First-principles data

1. Li8SbAsV2O12 (C2, #5): PET-OMat-S (machine-learned potential) (remark: not the ground state) volume 9.4 Å³ per atom